Relaxed structures from a DFT study of S on P's site at the P core of the 90° Shockley partial in InP (F-43m)

They can include metastable forms and reference structures, such as a clean host or a free molecule. Learned potentials proposed many of the starting structures, and made any amorphous part.

The defect in the dipole's cell (In288P287S, charge -2, net moment 1 μB), relaxed in r2SCAN:
576
Lattice="20.4103 -20.5032 0.021 22.9027 20.5032 -0.0398 0 0 16.707" pbc="T T T"
P 11.414 -10.695 0.014
In 21.086 -9.829 0.004
P 21.138 -7.269 0.007
P 28.297 -7.271 0.009
In 8.955 -6.372 0.012
In 23.548 -6.4 0.004
In 30.697 -6.441 0.026
P 30.767 -3.9 0.038
P 8.857 -3.815 0.013
P 23.69 -3.843 0.006
In 18.934 -2.995 0.001
In 26.099 -2.96 -0.005
P 19.362 -0.46 -0.004
In 8.189 0.406 0.034
P 36.853 2.914 -0.017
P 22.069 2.986 -0.004
P 29.324 2.969 0.004
In 17.379 3.895 -0.002
In 24.489 3.858 -0.003
P 31.871 6.322 0.016
P 17.444 6.437 0.001
P 24.6 6.417 -0.005
In 34.296 7.211 -0.02
In 19.834 7.283 -0.007
In 27.021 7.268 0.002
P 19.843 9.833 -0.009
P 27.053 9.83 -0.011
In 15.041 10.638 0.015
In 22.238 10.695 -0.017
In 29.477 10.678 -0.004
P 29.444 13.244 -0.022
P 22.186 13.25 -0.029
In 17.383 14.054 -0.017
In 24.588 14.107 -0.031
P 3.542 -0.44 0.063
In 31.82 3.722 0.06
P 15.004 13.18 0.052
In 33.15 -3.065 0.213
In 14.545 0.591 0.201
P 33.804 -0.623 0.69
In 12.056 0.595 1.466
P 35.955 -0.557 1.847
P 12.757 -3.725 1.93
In 12.675 -6.306 2.028
In 40.871 0.438 2.029
P 11.423 3.038 2.016
In 6.753 3.897 2.033
In 13.785 3.941 2.049
In 9.065 7.285 2.031
P 20.849 16.639 2.039
In 23.23 17.511 2.039
P 22.869 20.057 2.04
P 17.616 -17.514 2.079
In 20.021 -16.655 2.09
P 19.909 -14.098 2.09
P 27.082 -14.059 2.068
In 15.016 -13.286 2.095
In 22.314 -13.244 2.092
P 15.033 -10.699 2.091
P 22.285 -10.687 2.091
P 29.451 -10.678 2.078
In 31.864 -9.895 2.087
In 10.217 -9.777 2.105
In 17.459 -9.834 2.095
In 24.684 -9.82 2.093
P 31.855 -7.364 2.092
P 17.517 -7.266 2.102
P 24.72 -7.267 2.093
P 10.234 -7.186 2.098
In 19.944 -6.411 2.097
In 27.121 -6.415 2.092
P 20.096 -3.851 2.106
P 27.216 -3.863 2.088
P 5.229 -3.815 2.1
In 22.522 -2.972 2.093
In 29.613 -3.021 2.1
In 36.521 -3.039 2.081
In 7.652 -2.915 2.139
In 15.284 -2.935 2.062
P 29.935 -0.479 2.052
P 15.905 -0.447 2.121
P 22.894 -0.428 2.096
In 4.789 0.431 2.129
In 18.279 0.416 2.112
In 25.32 0.456 2.062
P 4.39 2.978 2.07
P 18.507 2.973 2.085
P 25.684 3.001 2.091
In 35.531 3.679 2.07
In 20.899 3.85 2.09
In 28.142 3.838 2.1
P 35.498 6.295 2.063
P 21.006 6.407 2.083
P 28.232 6.407 2.092
P 13.839 6.475 2.08
In 30.678 7.221 2.109
In 16.246 7.261 2.087
In 23.407 7.279 2.084
P 16.248 9.803 2.095
P 23.438 9.839 2.075
P 30.707 9.811 2.083
In 18.637 10.666 2.08
In 25.848 10.702 2.075
P 18.589 13.213 2.07
P 25.815 13.263 2.063
In 20.972 14.089 2.062
In 28.231 14.127 2.068
In 34.235 -6.516 2.188
P 33.013 2.842 2.193
P 34.189 -3.991 2.323
P 7.244 -0.376 2.253
In 32.312 0.34 2.506
P 12.321 -0.421 3.858
In 37.212 0.407 3.922
In 11.649 -2.888 4.09
P 39.684 -0.436 4.092
In 28.815 0.426 4.11
P 14.92 2.969 4.124
P 36.866 2.958 4.137
P 7.872 3.106 4.145
In 39.285 3.834 4.125
In 10.264 3.94 4.115
P 10.256 6.481 4.122
P 22.18 13.233 4.15
In 24.579 14.095 4.15
P 24.448 16.649 4.134
In 19.663 17.527 4.123
P 21.225 -17.519 4.179
In 23.623 -16.662 4.184
P 16.28 -14.105 4.176
P 23.506 -14.107 4.18
In 18.696 -13.25 4.178
In 25.9 -13.25 4.174
P 11.42 -10.686 4.189
P 18.679 -10.688 4.179
P 25.856 -10.698 4.178
In 28.254 -9.868 4.172
In 13.833 -9.777 4.169
In 21.092 -9.832 4.18
P 21.143 -7.274 4.181
P 28.252 -7.33 4.179
P 13.862 -7.189 4.152
In 30.666 -6.587 4.18
In 16.313 -6.372 4.186
In 23.548 -6.402 4.179
In 9.034 -6.241 4.189
P 30.641 -4.069 4.162
P 37.725 -3.897 4.156
P 16.432 -3.808 4.197
P 23.685 -3.847 4.182
P 9.071 -3.633 4.198
In 3.946 -2.989 4.179
In 18.9 -2.973 4.19
In 26.092 -2.98 4.176
P 3.553 -0.446 4.175
P 26.42 -0.433 4.178
In 1.147 0.433 4.15
In 14.718 0.396 4.199
In 21.761 0.438 4.212
P 22.075 2.989 4.181
P 29.345 2.952 4.199
In 17.312 3.821 4.164
In 24.492 3.866 4.176
P 31.878 6.335 4.219
P 17.411 6.378 4.171
P 24.61 6.429 4.172
In 19.804 7.247 4.17
In 34.307 7.224 4.15
In 12.655 7.289 4.17
In 27.03 7.293 4.171
P 12.645 9.825 4.174
P 19.831 9.802 4.164
P 27.078 9.862 4.163
In 15.057 10.612 4.191
In 22.225 10.677 4.163
In 29.505 10.731 4.161
P 15.041 13.144 4.22
P 29.512 13.315 4.151
In 17.402 14.059 4.161
P 19.339 -0.439 4.254
In 31.858 3.741 4.279
In 32.944 -3.129 4.391
In 8.361 0.588 4.384
P 32.258 -0.644 5.033
In 10.845 0.587 5.654
P 30.219 -0.623 5.983
P 36.233 -0.486 6.066
In 29.606 -3.112 6.237
In 36.535 -3.034 6.225
In 40.883 0.438 6.172
P 11.429 3.037 6.18
In 35.655 3.837 6.25
In 13.819 3.857 6.227
P 13.833 6.413 6.243
P 35.559 6.403 6.244
In 9.066 7.281 6.224
P 18.603 13.197 6.239
P 25.804 13.248 6.239
In 20.981 14.092 6.238
In 28.22 14.106 6.234
P 20.859 16.646 6.214
In 23.241 17.522 6.225
P 22.904 20.073 6.213
P 17.609 -17.515 6.262
In 20.02 -16.66 6.27
P 19.906 -14.101 6.271
P 27.081 -14.064 6.278
In 15.072 -13.229 6.264
In 22.312 -13.249 6.271
P 15.055 -10.659 6.255
P 22.282 -10.689 6.271
P 29.453 -10.677 6.264
In 31.859 -9.871 6.288
In 10.22 -9.772 6.275
In 17.481 -9.818 6.266
In 24.681 -9.823 6.264
P 17.534 -7.258 6.261
P 24.716 -7.27 6.27
P 31.853 -7.334 6.294
P 10.235 -7.182 6.276
In 34.253 -6.536 6.318
In 19.959 -6.406 6.269
In 27.121 -6.438 6.27
In 12.675 -6.305 6.265
P 20.11 -3.851 6.268
P 27.206 -3.886 6.271
P 5.207 -3.844 6.261
P 12.745 -3.72 6.273
In 22.535 -2.976 6.275
In 7.617 -2.922 6.265
In 15.252 -2.917 6.309
P 6.995 -0.434 6.318
P 22.94 -0.436 6.287
In 4.626 0.425 6.303
In 18.116 0.427 6.331
In 25.345 0.464 6.287
P 4.378 2.984 6.261
P 18.479 2.973 6.264
P 25.683 3.01 6.269
In 20.884 3.84 6.264
In 6.752 3.889 6.261
In 28.128 3.861 6.254
P 20.996 6.401 6.262
P 28.229 6.423 6.263
In 16.234 7.231 6.261
In 23.4 7.272 6.258
In 30.666 7.264 6.277
P 16.252 9.774 6.27
P 23.432 9.831 6.253
P 30.702 9.841 6.256
In 18.639 10.649 6.252
In 25.843 10.689 6.251
P 34.221 -4 6.38
P 15.655 -0.379 6.428
P 33.234 2.928 6.369
In 33.926 0.442 6.632
P 10.576 -0.438 8.031
In 29.13 0.438 8.238
In 37.382 0.389 8.15
In 28.28 -9.809 8.349
P 13.9 -7.233 8.33
P 37.72 -3.934 8.302
In 11.274 -2.906 8.263
P 39.777 -0.453 8.283
P 26.645 -0.427 8.288
P 36.883 2.928 8.325
P 7.93 2.983 8.327
P 29.394 2.984 8.312
P 14.999 3.104 8.34
In 39.291 3.844 8.323
In 10.29 3.896 8.28
P 10.252 6.444 8.306
In 34.312 7.244 8.337
In 12.652 7.256 8.33
P 12.644 9.798 8.346
P 19.841 9.836 8.35
P 27.053 9.831 8.344
In 22.237 10.697 8.342
In 29.474 10.685 8.348
P 29.443 13.249 8.332
P 22.186 13.252 8.334
In 17.405 14.027 8.324
In 24.589 14.108 8.33
P 24.464 16.663 8.319
In 19.658 17.495 8.303
P 21.217 -17.519 8.365
In 23.612 -16.656 8.367
P 16.281 -14.095 8.36
P 23.511 -14.095 8.362
In 18.699 -13.242 8.362
In 25.894 -13.196 8.351
P 11.42 -10.671 8.37
P 18.679 -10.678 8.36
P 25.876 -10.647 8.354
In 13.846 -9.806 8.352
In 21.094 -9.823 8.361
P 21.147 -7.262 8.363
P 28.311 -7.257 8.36
In 8.955 -6.37 8.368
In 16.341 -6.399 8.356
In 23.558 -6.394 8.363
In 30.717 -6.425 8.375
P 30.794 -3.862 8.36
P 8.856 -3.814 8.369
P 16.494 -3.845 8.354
P 23.711 -3.834 8.364
In 3.971 -2.978 8.362
In 18.942 -2.988 8.366
In 26.125 -2.958 8.362
P 19.375 -0.454 8.363
P 3.55 -0.439 8.433
In 1.126 0.43 8.38
In 8.186 0.407 8.391
In 21.785 0.438 8.368
P 22.069 2.99 8.356
In 31.88 3.787 8.399
In 17.375 3.899 8.355
In 24.488 3.863 8.357
P 17.441 6.44 8.356
P 24.598 6.421 8.352
P 31.883 6.368 8.359
In 19.83 7.286 8.35
In 27.02 7.268 8.356
In 15.053 10.597 8.356
P 15.033 13.133 8.376
In 33.217 -3.123 8.528
In 14.541 0.592 8.558
P 34.008 -0.663 9
In 12.053 0.595 9.821
P 36 -0.63 10.041
P 12.757 -3.723 10.284
P 17.613 -17.514 10.45
P 27.082 -14.054 10.425
In 15.024 -13.28 10.45
In 22.315 -13.24 10.449
P 15.039 -10.695 10.446
P 22.292 -10.681 10.447
P 29.446 -10.67 10.437
In 31.852 -9.876 10.45
In 24.692 -9.81 10.448
P 24.738 -7.255 10.448
In 27.139 -6.395 10.447
In 12.676 -6.303 10.385
P 27.264 -3.839 10.449
In 36.549 -3.13 10.402
In 15.284 -2.933 10.418
P 30.046 -0.455 10.427
P 22.99 -0.425 10.442
In 25.459 0.437 10.415
In 40.825 0.436 10.422
P 4.393 2.98 10.429
P 11.421 3.038 10.37
P 18.506 2.979 10.442
P 25.709 2.993 10.428
In 35.544 3.693 10.412
In 28.166 3.813 10.435
In 6.754 3.902 10.389
In 13.784 3.942 10.404
In 20.898 3.857 10.447
P 35.507 6.302 10.412
P 21.003 6.414 10.44
P 28.243 6.388 10.431
P 13.839 6.475 10.436
In 9.064 7.291 10.388
In 16.246 7.261 10.446
In 23.405 7.282 10.441
P 23.437 9.841 10.433
P 30.706 9.823 10.434
In 18.634 10.669 10.439
In 25.848 10.7 10.432
P 18.583 13.219 10.435
P 25.814 13.262 10.422
In 20.968 14.092 10.422
In 28.231 14.126 10.426
P 20.837 16.645 10.408
In 23.221 17.515 10.404
P 22.836 20.06 10.41
In 20.021 -16.654 10.455
P 19.909 -14.097 10.45
In 10.219 -9.772 10.466
In 17.465 -9.83 10.451
P 17.527 -7.261 10.457
P 31.839 -7.338 10.463
P 10.236 -7.182 10.454
In 34.257 -6.613 10.507
In 19.956 -6.405 10.454
P 5.229 -3.816 10.461
P 20.12 -3.844 10.463
In 22.552 -2.963 10.456
In 29.671 -3.002 10.455
In 7.651 -2.915 10.497
P 15.905 -0.445 10.476
In 4.792 0.433 10.496
In 18.277 0.422 10.47
P 33.02 2.908 10.531
In 30.677 7.239 10.459
P 16.247 9.802 10.457
P 34.24 -4.101 10.593
P 7.246 -0.376 10.612
In 32.417 0.412 10.63
P 12.319 -0.422 12.211
In 11.648 -2.888 12.444
P 39.519 -0.443 12.424
In 36.959 0.334 12.446
P 21.227 -17.518 12.539
In 23.625 -16.655 12.54
P 16.259 -14.131 12.534
P 23.511 -14.098 12.536
In 18.678 -13.263 12.536
In 25.905 -13.233 12.53
P 11.423 -10.696 12.543
P 18.676 -10.698 12.534
P 25.87 -10.678 12.534
In 13.833 -9.781 12.526
In 21.09 -9.833 12.535
In 28.266 -9.829 12.53
P 21.155 -7.273 12.535
P 28.279 -7.283 12.538
P 13.865 -7.193 12.506
In 16.315 -6.373 12.54
In 23.563 -6.392 12.537
In 9.035 -6.243 12.546
P 37.684 -3.889 12.544
P 16.437 -3.808 12.548
P 23.729 -3.837 12.537
In 3.938 -2.989 12.537
In 18.906 -2.971 12.538
P 3.537 -0.446 12.532
P 26.571 -0.425 12.541
In 1.125 0.431 12.515
In 21.792 0.434 12.537
P 36.813 2.911 12.491
P 14.921 2.97 12.477
P 22.087 2.987 12.525
P 7.875 3.107 12.499
In 17.311 3.828 12.521
In 39.244 3.801 12.488
In 10.265 3.942 12.469
In 24.508 3.856 12.521
P 17.409 6.386 12.533
P 24.617 6.42 12.519
P 10.256 6.484 12.476
In 34.311 7.211 12.514
In 12.653 7.294 12.523
In 19.803 7.254 12.528
In 27.039 7.278 12.516
P 12.642 9.83 12.526
P 19.826 9.809 12.524
P 27.082 9.849 12.512
In 22.222 10.681 12.52
In 29.506 10.726 12.519
P 22.173 13.237 12.511
P 29.513 13.31 12.506
In 17.383 14.067 12.525
In 24.574 14.096 12.506
P 24.439 16.651 12.495
In 19.621 17.533 12.482
In 30.68 -6.473 12.553
P 30.695 -3.932 12.567
P 9.072 -3.635 12.553
In 33.082 -3.181 12.647
In 26.146 -2.96 12.555
S 33.405 -0.697 12.609
P 19.36 -0.438 12.594
In 14.715 0.397 12.552
In 29.035 0.41 12.634
P 29.344 2.969 12.551
In 31.819 3.772 12.635
P 31.875 6.355 12.561
In 15.055 10.614 12.556
P 15.026 13.145 12.593
In 8.366 0.59 12.739
In 10.849 0.59 14.009
In 40.776 0.412 14.515
P 11.432 3.039 14.533
P 17.586 -17.528 14.614
In 20 -16.67 14.62
P 19.898 -14.107 14.624
P 27.083 -14.061 14.63
In 15.029 -13.273 14.621
In 22.306 -13.248 14.624
P 15.04 -10.692 14.608
P 22.287 -10.686 14.624
P 29.452 -10.671 14.616
In 31.854 -9.856 14.633
In 10.22 -9.781 14.63
In 17.465 -9.837 14.618
In 24.687 -9.808 14.617
P 17.529 -7.272 14.612
P 24.738 -7.252 14.626
P 31.843 -7.32 14.644
P 10.235 -7.19 14.629
In 19.954 -6.414 14.619
In 27.144 -6.387 14.631
In 12.674 -6.309 14.617
P 20.111 -3.858 14.613
P 5.208 -3.847 14.612
P 27.288 -3.834 14.642
P 12.746 -3.723 14.625
In 22.537 -2.98 14.616
In 36.505 -2.964 14.624
In 7.617 -2.923 14.617
P 35.962 -0.483 14.604
P 22.946 -0.441 14.619
In 4.629 0.426 14.649
In 25.36 0.45 14.603
P 4.383 2.985 14.613
P 18.484 2.971 14.612
P 25.685 3.001 14.617
In 35.554 3.713 14.617
In 20.891 3.837 14.608
In 6.755 3.892 14.613
In 13.822 3.859 14.58
In 28.129 3.859 14.626
P 35.52 6.316 14.6
P 13.835 6.415 14.593
P 21.001 6.399 14.611
P 28.229 6.422 14.616
In 16.232 7.244 14.622
In 9.066 7.286 14.576
In 23.406 7.265 14.606
In 30.669 7.25 14.642
P 16.245 9.79 14.641
P 23.435 9.826 14.603
P 30.703 9.83 14.613
In 18.632 10.662 14.611
In 25.847 10.682 14.6
P 18.584 13.211 14.605
P 25.806 13.242 14.589
In 20.963 14.102 14.593
In 28.22 14.102 14.587
P 20.828 16.657 14.573
In 23.213 17.526 14.577
P 22.833 20.074 14.552
In 34.234 -6.498 14.689
In 15.252 -2.919 14.658
In 29.685 -2.916 14.671
P 6.997 -0.435 14.669
P 30.329 -0.445 14.666
In 18.12 0.426 14.668
P 33.096 2.847 14.693
P 34.194 -3.97 14.767
P 15.658 -0.381 14.775
In 33.148 0.247 14.979
P 10.579 -0.438 16.384
In 11.275 -2.908 16.614
In 28.953 0.419 16.602
In 37.278 0.352 16.574
In 10.292 3.898 16.632
P 21.214 -17.523 16.708
In 23.608 -16.659 16.715
P 16.268 -14.106 16.712
P 23.508 -14.099 16.711
In 18.685 -13.25 16.713
In 25.89 -13.201 16.702
P 18.672 -10.686 16.712
P 25.87 -10.653 16.707
In 13.837 -9.82 16.702
In 28.273 -9.818 16.703
P 13.894 -7.245 16.681
In 16.334 -6.407 16.705
P 16.487 -3.852 16.702
P 37.68 -3.912 16.693
In 3.968 -2.978 16.707
P 39.714 -0.45 16.656
P 26.501 -0.423 16.694
In 1.114 0.425 16.7
In 21.768 0.436 16.691
P 7.933 2.983 16.678
P 15.002 3.104 16.692
In 39.254 3.831 16.671
P 10.254 6.445 16.656
In 12.656 7.257 16.678
P 12.647 9.798 16.685
P 24.462 16.662 16.658
In 19.622 17.505 16.67
